With TASK, we obtain for the H-decorated V_O near the interface between amorphous Al$_{2}$O$_{3}$ and the ($\bar{2}$01) face of β-Ga$_{2}$O$_{3}$ (3.3 Å into the β-Ga2O3 from interface 1) (remark: one site in one model; a metastable level in HSE06; the passivant doesn't stay bonded at the defect; the same calculation in HSE06 missed its lab check) a transition level above valence band of β-Ga2O3 (+3/+2) of 2.34 eV and a transition level above valence band of β-Ga2O3 (+2/+1) of 0.17 eV. Calculations on V_O near the a-SiO$_{2}$/β-Ga$_{2}$O$_{3}$($\bar{2}$01) interface (1.0 Å into the β-Ga2O3 from interface 1, at a site bonded to 3 Ga) with DFT-r2SCAN (remark: one site in one model; the same calculation in HSE06 missed its lab check) yield a transition level above valence band of β-Ga2O3 (+2/0) of 1.54 eV.